[r2SCAN+rVV10] AgGaSnSe4 (I-4): bulk modulus = 35 GPa
[r2SCAN] Ti2N2S (P6_3/mmc, hexagonal): bulk modulus = 182 GPa